Calculated properties

With HSE06 hybrid DFT, we obtain for titanium incorporated on the hafnium sublattice adjacent to silicon incorporated on the hafnium sublattice in m-hafnium oxide (in its lowest form at each charge) (remark: it may have changed its form; not checked against measurements) a formation enthalpy change of the defect in charge state 0 with -2% equibiaxial strain in the (001) plane of -719 meV.